DFT results

La$_2$Ir$_4$RhGe$_3$ (space group #21), Fe incorporated on the Ir sublattice (Fe$_{Ir}$) (site 1 of 3), 1 of 12 replaced
functional: HSE
density of states within about 0.4 eV of the Fermi level: 0.412 states/eV per atom

Sr$_2$CaCu$_2$ (space group #127)
functional: HSE
density of states within about 0.4 eV of the Fermi level: 0.532 states/eV per atom

h-ditungsten trinitride, O incorporated on the N sublattice (O$_{N}$) (3-fold site), 1 of 24 replaced
functional: r²SCAN
remark: doubtful: it includes the strain energy of another functional's geometry
substitution energy: -3.12 eV

ScTeI (space group P3m1), neutral Te-on-I antisite, 27-atom cell
functional: vdW-DF-C09
remark: doubtful
net spin moment of the cell: 0.002 μB
largest spin moment on one atom: 0.001 μB